TaNbMo3 (R3m, #160)
functional: OFR2
enthalpy of formation: -0.1 eV per atom